{"formula": "O vacancy near the interfaces of HfO2 over SiO2 on Si(001)", "case": "0.3 Å into the Si from interface 1, the upper (001) face of Si against SiO2, total charge 0, reaction: among the atoms of Si-Si + HCl, a step that breaks Si-Si, Hf-Cl and O-H and forms Si-H, Si-Cl and Si-H", "xc": "HISS", "remark": "one path at one site in one model; a more direct path may be much lower; an end point may not be fully relaxed; more than one step, with one saddle converged; not checked against measurements", "energy of the transition state with respect to the neutral site plus free HCl [eV]": 1.16}